First-principles data

uncovered (110) face of molybdenum, N atom (bonded to 2 C and Si, and to Mo of the surface) of intact adsorbed SiMe3(NEt2), adsorbed at an areal density of 0.89/nm² by PBEsol ΔSCF on r²SCAN+rVV10 geometries (remark: not checked against measurements) → core-level N 1s binding-energy shift (relative to N bonded to 2 C and Si in gaseous SiMe3(NEt2), after adding the adsorbate-free surface's work function) 0.60 eV
amorphous SiO2 with 4.1 OH per nm², inhibitor layer of 1-hexene (bound by BuCHCH2 + H* → C6H13*), 1.45 nm² cell by optB88-vdW//r²SCAN+rVV10 (remark: r2SCAN+rVV10 missed its lab check on layers' densities and losses; one patch of a glass that a learned potential made; the slab has a lower form; this layer may not form) → saturation uptake per unit area, until sites run out or further molecules gain over 0.6 eV less than the first 3.4 molecules per nm²
precursor complex for gas-phase formation of MoH(BH2O)Cl3 by addition of MoOCl3 and BH3, doublet spin state by ωB97X-D3(BJ) → length of the B–H bond that is cleaved in the reaction 1.31 angstrom, Mayer bond order of the reaction's scissile B–H bond 0.55, Mo–H distance (bond formed in the reaction) 1.85 angstrom, MBO(Mo–H) for the bond formed during the reaction 0.40, B–O distance (bond formed in the reaction) 3.38 angstrom, MBO(B–O) for the bond formed during the reaction 0.00
Co(SiH3)(CO)3⁻ + CO channel of dissociative attachment to Co(SiH3)(CO)4 in the gas phase by ωB97M-V//ωB97X-D3(BJ) (remark: not checked against measurements; the double hybrid and the other functionals disagree) → 0 K thermochemical limit for the reaction -0.68 eV
gas-phase reaction [ZnI2]2 → 2 ZnI2 by a collision-limit estimate on r²SCAN-D4//PBE0-D3(BJ) (remark: not checked against measurements) → log10(k∞,max/s⁻¹) at 200 °C 7.7, log10(k∞,max/s⁻¹) at 300 °C 9.3, log10(k∞,max/s⁻¹) at 400 °C 10.4
uncovered (0001) face of ruthenium, gain peak (mostly the antisymmetric deformation of CH3 bonded to C) in the infrared difference spectrum (after less before, reacting groups only, field normal to the surface, 20 cm-1 line width) of the step EtSH → SEt* + H* (EtSH dissociates at a bond to H), slab model with a cell area of 1.0 nm² by r²SCAN+rVV10 (remark: such values missed their lab check in r2SCAN+rVV10; the product may have lower forms) → harmonic vibrational wavenumber ν̃ 1479 cm^-1
gaseous MgCl(SH), name: chloro(sulfanyl)magnesium by binary-encounter-Bethe (BEB) theory on Hartree-Fock orbitals with an ωB97M-V threshold (remark: not checked against measurements) → total electron ionization cross section at 70 eV 9.86 Å², total electron ionization cross section at 100 eV 9.16 Å², total electron ionization cross section at 200 eV 6.79 Å², total electron ionization cross section at 500 eV 3.77 Å², total electron ionization cross section at 1000 eV 2.23 Å²
4H-silicon carbide, carbon vacancy, 4H polytype, charge +1, spin 1/2, on the quasi-cubic site of C, about Cs symmetry, nucleus: C with 4 Si at 1.86 to 1.89 Å, 4.87 Å from the atom with the most spin, mean of 4 alike by DD-PBE0 on HSE06 geometries → isotropic ¹³C hyperfine coupling constant 17.8 MHz, b(¹³C) (where A∥ = a + 2b) 2.63 MHz, Voronoi atomic spin population ρ 0.028 electrons
amorphous InGaZnO4 of low density (5.53 g/cm³), Zn atom (bonded to 4 O; 3.46 Å from the defect) at interstitial H (charge -1; as a hydroxyl; nearest metals Zn at 2.4 Å, Zn at 2.4 Å, Ga at 2.5 Å, In at 2.9 Å and Ga at 2.9 Å) by LAK on r²SCAN geometries (remark: such values missed their lab check; a learned potential made the glass; metals trap two of the electrons, and in HSE06 such forms are almost never as stable as charge +1; includes a lasting rearrangement of the glass) → C_Q(⁶⁷Zn) 17.4 MHz
bare TiN(100), surface N atom (bonded to 5 Ti, and to Hf of the adsorbate; 0.2 Å above the adsorbate-free surface's top heavy atom) beside the adsorbed product of the step Hf(NEtMe)4 → Hf(NEtMe)3* + NEtMe*, coverage 0.86 per nm² by RPBE ΔSCF on r²SCAN+rVV10 geometries (remark: its lab check passed, but had no case like this; the product may have lower forms; the hole is probably overscreened in this small cell) → Fermi-referenced N 1s XPS binding energy calibrated to a single measured peak 397.46 eV, N 1s BE shift from the substrate signal 0.25 eV
Hf0.5Zr0.5O2:Ti (Pca2₁, Ti on 6.25% of cation sites), 0 GPa, Hf15Zr15Ti2O64 quasirandom supercell, single configuration by r²SCAN+rVV10 → Bader charge of Ti (average) 2.36 e, Bader charge of Hf (average) 2.73 e, Bader charge of Zr (average) 2.69 e, Bader charge of O (average) -1.34 e
N diffusion from a deeper to a shallower site at Al/Ni-terminated NiAl(110), N areal density 1.4 nm⁻², from the energetically preferred site 2.15–4.3 Å below the surface to that in the top 2.15 Å by BEEF-vdW on rescaled rev-vdW-DF2 geometries (remark: not checked against measurements) → overall energy barrier without zero-point correction 0.38 eV
(001) SnF4, reaction Sn* + F* + SiH4(g) → SnH* + SiH3F(g) at a top Sn atom (originally bonded to 6 F), in-plane supercell area: 1.65 nm2 by r²SCAN+rVV10 (remark: not checked against measurements; a state may be metastable) → reaction energy of the ligand's uptake -0.96 eV
SiI3 adsorbed on NiSi(111) exposing both Ni and Si atoms by rev-vdW-DF2 → net Bader charge of the adsorbate -0.15 e, adsorption-induced work function shift Δφ for a surface area of 1.16 nm² per adsorbate -0.02 eV, highest unscaled harmonic adsorbate frequency ω_max 381 cm^-1
gas-phase oxygen transfer Ir(acac) + N2O → IrO(acac) + N2, acac: acetylacetonate by transition-state theory with Eckart tunneling on r²SCAN-D4//ωB97X-D3(BJ) (remark: the same calculation in ωB97M-V missed its lab check on rates; in ωB97M-V at 300 °C it's limited by collisions, so only an upper bound; needs a change of spin, so may be far slower; overstated, as the saddle lies below the reactants; strong spin-orbit coupling is left out) → singlet-channel log₁₀[k∞(100 °C)/(cm³ molecule⁻¹ s⁻¹)] -9.4, singlet-channel log₁₀[k∞(200 °C)/(cm³ molecule⁻¹ s⁻¹)] -9.4, singlet-channel log₁₀[k∞(300 °C)/(cm³ molecule⁻¹ s⁻¹)] -9.4, singlet-channel log₁₀[k∞(400 °C)/(cm³ molecule⁻¹ s⁻¹)] -9.3
gas-phase dissociative electron attachment e⁻ + BF3(PMe3) → BF3⁻ + PMe3 by B2GP-PLYP-D3(BJ)//ωB97X-D3(BJ) (remark: not checked against measurements) → 0 K thermochemical limit for the reaction 1.27 eV